Calculated properties

Calculations on the reactant complex of the gas-phase oxygen transfer Ir(C2H4)Cp + N2O → IrO(C2H4)Cp + N2 (singlet) with ωB97X-D3(BJ) yield a N-O internuclear distance for the bond broken in going from reactants to products of 1.19 Å, a Mayer bond order of the N–O bond broken in the reaction of 1.81, a r(Ir–O) for the bond made in the reaction of 4.30 Å and an Ir-O Mayer bond order (bond formed by the reaction) of 0.04.
Calculations on gaseous SiF(NMe2) (name: (dimethylamido)fluorosilicon) with PBE0-D3(BJ)//ωB97X-D3(BJ) (remark: not checked against measurements) yield a first vertical ionization energy of 9.19 eV and an adiabatic ionisation energy of 8.75 eV.
With transition-state theory on optB88-vdW//r²SCAN+rVV10, we obtain for the reaction O-H* + Mo(cht)(CO)3 → O-Mo(CO)3(cht·H)* (Mo(cht)(CO)3 = tricarbonyl(cycloheptatriene)molybdenum) at a full inhibitor layer of butylphosphonic acid (bound by BuPO3H2 + OH* → PC4H10O3* + H2O; 3.4 per nm²) on amorphous SiO2 with 4.1 OH per nm² (1.45 nm² cell, gas at 10 Pa) (remark: not checked against measurements; an unconfirmed saddle; one patch of a glass that a learned potential made; the slab has a lower form; with estimated vibrations) a base-10 logarithm of the unimolecular rate constant from the adsorbed state in s⁻¹ at 250 °C of -12.1.
With DFT-r2SCAN, we obtain for the 24 Ga atoms in InGaZnO4 (amorphous, low density, 4.75 g/cm³) (defect-free, quenched sample 3) (remark: such values missed their lab check; a learned potential made the glass) a ⁷¹Ga C_Q magnitude averaged over all sites of 16.2 MHz and a mean absolute ⁷¹Ga quadrupolar coupling constant C_Q over the 23 sites coordinated by 4 O atoms of 16.3 MHz.
Calculations on one impact of a neutral 50 eV Ar atom on uncovered (-111) face of HfO2 in the monoclinic phase (incident along the normal, aimed at a point 0.1 Å from the highest Hf atom, on a line that passes 1.69 Å from O at the top and 0.10 Å from Hf 0.9 Å below the top, slab at 0 K, at the moment of the greatest force on the projectile) with r²SCAN molecular dynamics (remark: the pseudopotentials make the closest collision's repulsion too high; one trajectory, not a mean) yield an instantaneous force on the projectile of 148.4 eV/Å, a nearest-neighbour projectile–Hf separation dNN of 1.37 Å, a projectile depth below the topmost host atom (negative if above) of -0.42 Å and a kinetic energy carried by the projectile of 2.25 eV.
With harmonic transition-state theory on rev-vdW-DF2, we obtain for the reaction CH3NC* → CH2NC* + H* on Mo(111) (remark: this method missed its lab check on barriers) a log10 of the forward rate coefficient in s⁻¹ at 200 °C of 6.4, a log10 of the forward rate coefficient in s⁻¹ at 300 °C of 7.5, a log10 of the forward rate coefficient in s⁻¹ at 400 °C of 8.2 and a log10 of the reverse rate coefficient in s⁻¹ per surface site at 300 °C, for unit coverages of the reacting species of 5.9.
With transition-state theory on r²SCAN+rVV10, we obtain for RuO4 adsorbed on a full inhibitor layer of 1,2,4-triazole (bound by triazole → C2H2N3* + ½ H2; 5.4 per nm²) on bare (111) face of copper (1.48 nm² cell) (remark: not checked against measurements; it binds more strongly between the inhibitors; with estimated vibrations) an activation energy of non-dissociative desorption at 250 °C (Arrhenius) of 0.37 eV, a lg(A/s⁻¹) for desorption of the undissociated molecule, T = 250 °C of 15.4, a decadic logarithm of the molecular desorption rate constant in s⁻¹ at 150 °C of 11.0, a decadic logarithm of the molecular desorption rate constant in s⁻¹ at 250 °C of 11.8 and a decadic logarithm of the molecular desorption rate constant in s⁻¹ at 350 °C of 12.4.
Calculations on the reaction RuCl4* + Zn* → RuCl3* + ZnCl* on Ru(0001) with optB88-vdW//rev-vdW-DF2 (remark: the same calculation in rev-vdW-DF2 missed its lab check; the saddle is only one stage's, and another may be higher; a lower path, on which other bonds change too, may exist; DFT didn't follow the whole path) yield an activation energy relative to the separately adsorbed reactants of 0.77 eV.
With DFT-r2SCAN, we obtain for an O atom (bonded to 2 In and 2 Zn; 3.21 Å from the defect) at an O vacancy holding two H (charge 0; as two H on metals; the missing O was bonded to 3 In and 1 Zn; nearest metals In at 1.9 Å, In at 2.5 Å, In at 2.5 Å, Zn at 2.6 Å and In at 3.6 Å) in amorphous multicomponent oxide with In, Ga and Zn cations in a mole ratio of 5:1:3 (remark: such values missed their lab check; a learned potential made the glass) a C_Q (e²qQ/h) of ¹⁷O of 1.74 MHz and an asymmetry parameter η of the electric field gradient tensor of 0.89.
With r²SCAN+rVV10, we obtain for monoclinic (P21/c) Hf0.5Zr0.5O2 with Gd on 6.25% of the cation sites and Ta on 6.25% of the cation sites (stress-free, one quasi-random Hf14Zr14Gd2Ta2O64 cell) an effective coordination number of Gd of 6.8, a mean Gd bond length of 2.277 Å, an effective coordination number of Hf of 6.7, a mean Hf bond length of 2.128 Å, an effective coordination number of Zr of 6.7 and a mean Zr bond length of 2.142 Å.
With DFT-HSE06, we obtain for a vacancy of As next to interstitial H in zinc-blende GaAs in F-43m (charge -1, spin 1/2, about C1 symmetry, nucleus: Ga with 4 As at 2.45 to 2.46 Å, 4.13 Å from the atom with the most spin) (remark: this charge is never the stable one; the isotropic part lacks core polarization) an isotropic hyperfine parameter a(⁶⁹Ga) of 137 MHz and a dipolar hyperfine coupling T(⁶⁹Ga) (A∥ = A_iso + 2T) of 6.58 MHz.
Calculations on the gas-phase ion-pair formation e⁻ + HfCl2Br → HfCl2⁺ + Br⁻ + e⁻ with B2GP-PLYP-D3(BJ)//ωB97X-D3(BJ) (remark: not checked against measurements) yield a reaction threshold energy from thermochemistry at 0 K of 8.79 eV.